{"formula": "interstitial P atom beneath the Mo(110) surface", "case": "P coverage of 1.8 atoms/nm², most favorable site 2.15 to 4.3 Å beneath the surface", "xc": "rev-vdW-DF2", "remark": "in this small cell a structure with slid planes lies lower", "lowest of three vibrational eigenfrequencies with only the P atom free to move [cm⁻¹]": 351, "vibrational wavenumber of P in the frozen host (intermediate mode of three) [cm⁻¹]": 419, "frequency ν of the stiffest of the three localized P modes with the host held fixed [cm⁻¹]": 616}